crystal, space group, case, functional, result
Ge2SSe, -, sheet, DFT (PBEsol), lattice constant a 3.850 Å; lattice constant b 4.032 Å; height between the outermost atoms 2.492 Å
LiScS2, "P-6m2, No. 187", -, DFT (PBEsol), lattice constant a 4.347 Å; lattice constant c 4.994 Å; density 2.357 g/cm³; mean distance to the nearest neighbour 2.497 Å; shortest distance between two atoms 2.497 Å